slab model of the monoclinic HfO₂ (1̄01) surface (P21/c, free-standing, 8 cation layers), at -1.5% biaxial strain, bare | r2SCAN on r2SCAN+rVV10 geometries (remark: not checked against measurements) | γ_surf (mean of both faces, relative to the equally strained crystal): 1.60 J/m2 | relative energy (unstrained monoclinic P21/c bulk taken as zero): 440.6 meV per cation | relative energy of the identically strained bulk counterpart (unstrained monoclinic P21/c bulk taken as zero): 21.1 meV per cation | abs(E_vac(top face) − E_vac(bottom face)): 0.00 eV
clean Pt(111) surface, one impact of a neutral 6.8 eV Xe atom, incident at 30° from the normal, on a line that passes 1.91 Å from Pt at the top and 0.58 Å from Pt at the top, slab at 0 K, depths below the host's highest atom, negative above it | r2SCAN molecular dynamics (remark: one trajectory, not a mean) | change in potential energy ΔU at t = 161.7 fs: 2.68 eV | change in potential energy ΔU at t = 197.7 fs: 2.42 eV | change in potential energy ΔU at t = 233.7 fs: 2.97 eV | change in potential energy ΔU at t = 269.7 fs: 2.81 eV | change in potential energy ΔU at t = 305.7 fs: 2.32 eV | change in potential energy ΔU at t = 347.7 fs: 1.58 eV
orthorhombic antipolar HfO₂ (space group No. 61, Pbca) containing beryllium on 9.38% of its cation sites and charge-balancing oxygen vacancies on 4.69% of its O sites, stress-free, one quasi-random Hf29Be3O61 cell | DFT-r2SCAN (remark: not checked against measurements) | shortest lattice parameter of the pseudocubic cell: 5.012 Å | intermediate pseudocubic lattice parameter: 5.076 Å | max(a_pc, b_pc, c_pc): 5.203 Å
organosilicate glass (SiCOH) with CH3/Si = 2/3 (Si₂₇C₁₈O₄₅H₅₄ model), reaction Si-O + HCl → Si-Cl + H-O of one molecule with one Si-O bond, at one 1.62 Å bond picked as typical, with the attacked Si bonded to 4 O, and the leaving O to 2 Si at an angle of 145° to the bond, at the transition state | r2SCAN+rVV10 (remark: the glass is a bond-switching model) | Bader atomic charge Q of the attacked silicon centre: 3.20 e | AIM charge on the departing oxygen atom: -1.52 e | Bader charge q of the Cl from the incoming molecule: -0.75 e | transferred-H Bader charge: 0.67 e
bond-breaking step that turns adsorbed CH₃CHCH₃ into adsorbed CH₃CCH₃ plus hydrogen adatom on N/Ti-terminated TiN(100) | r2SCAN+rVV10//rev-vdW-DF2 (remark: the same calculation in rev-vdW-DF2 missed its lab check) | forward barrier E_a,fwd, referenced to the adsorbed reactant: 1.87 eV
H-terminated Ge(001)-(2×1) under +1.5% biaxial strain, reaction H* + H* → H2(g) (recombinative desorption; both atoms leave one Ge atom) with both atoms from the first of two neighbouring top atoms that aren't dimerised (GeH-H and GeH-H), 2.64 nm² cell | ωB97M-V//r2SCAN+rVV10 with a CCSD(T) cluster correction (remark: r2SCAN+rVV10 missed its lab check on barriers) | reaction barrier: 1.83 eV | energy barrier of the reverse surface reaction, from adsorbed products: 0.64 eV
cobalt disilicide (Fm3̄m), suspended (111)-oriented film, 0.92 nm in thickness,, 9 atomic layers, both faces Si-terminated and cut 0.77 Å above the next Co layer | DFT-r2SCAN | electronic density of states at the Fermi energy, N(E_F): 0.775 states/(eV atom)
clean NiSi(010) (Pnma setting, b the shortest axis), surface Si atom (bonded to H, 4 Ni and Si, and to Al of the adsorbate; 0.1 Å below the adsorbate-free surface's top heavy atom) beside intact adsorbed AlH3(NMe3), coverage 0.89 per nm² | PBEsol ΔSCF on r2SCAN+rVV10 geometries (remark: its lab check passed, but had no case like this; the thin slab distorts; the surface is metastable, as it has a lower form; at best metastable, as a reacted form is lower) | binding energy E_b of the silicon 2p3/2 level with respect to the Fermi energy after calibration to one experimental line: 99.90 eV | E_B(Si 2p3/2) − E_B(substrate Si 2p3/2): 0.13 eV